DFT results

triclinic SrAuSnF$_{7}$ (space group P$\bar{1}$, no. 2) | r²SCAN | net spin moment 0.0 μB per atom
ZrTi2C (space group Cm) | r²SCAN | net spin moment 0.0 μB per atom
triclinic HfSbSiSe$_{6}$ (space group P$\bar{1}$, no. 2) | r2SCAN+rVV10 | net spin moment 0.0 μB per atom
monoclinic AlGe$_{5}$Bi$_{2}$ (space group C2/m, no. 12) | r2SCAN+rVV10 | net spin moment 0.0 μB per atom
monoclinic AgSbTeS (space group C2/m, no. 12) | vdW-DF3-opt2 | net spin moment 0.0 μB per atom
Sc3MgSi (space group Cmcm) | r²SCAN | net spin moment 0.3 μB per atom
Y5AsP3 (space group Cm) | r²SCAN | net spin moment 0.0 μB per atom
monoclinic Ge$_{2}$Bi$_{5}$ (space group P2/m, no. 10) | r2SCAN+rVV10 | net spin moment 0.0 μB per atom
tetragonal LiMn$_{2}$Pd$_{3}$ (space group P4/nmm, no. 129) | r²SCAN | net spin moment 0.0 μB per atom
orthorhombic Ti$_{4}$ON$_{4}$ (space group Cmcm, no. 63) | r²SCAN | net spin moment 0.0 μB per atom
orthorhombic InW$_{2}$N$_{5}$ (space group Pnnm, no. 58) | r²SCAN | net spin moment 0.0 μB per atom
rhombohedral ZnRh$_{2}$SiS$_{6}$ (space group R$\bar{3}$m, no. 166) | r2SCAN+rVV10 | net spin moment 0.0 μB per atom